Simulation summary

DFT (PBEsol) predicts that adsorbed atomic Cl on the (110) surface of W (tungsten) (Im-3m) (stepped (5 4 -1) surface without reconstruction, 11.6 Å terraces, step edges parallel to [1-11], one Cl for every 8.2 Å of step, at the terrace center and 3-fold coordinated by terrace W) has a height relative to the unrelaxed terrace of 1.83 Å and a shortest chlorine-tungsten distance of 2.47 Å.
DFT (PBEsol) gives the solute Sn on the (111) surface of Rh (rhodium metal) (Fm-3m) (Sn substituting for a mid-terrace surface Rh atom on unreconstructed vicinal (332), close-packed B-type steps (triangular microfacet), terrace width 12.3 Å, one Sn per 8.0 Å of step) a height relative to the unrelaxed terrace of 0.32 Å and a shortest tin-rhodium distance of 2.73 Å.
DFT (PBEsol) predicts that adsorbed atomic H on the (110) surface of RuAl (ruthenium aluminide) (Pm-3m) (stepped (5 4 -1) surface without reconstruction, 10.9 Å terraces, step edges parallel to [1-11], one H for every 10.3 Å of step, at the terrace center and 1-fold coordinated by terrace Ru) has a height relative to the unrelaxed terrace of 1.58 Å and a shortest hydrogen-ruthenium distance of 1.63 Å.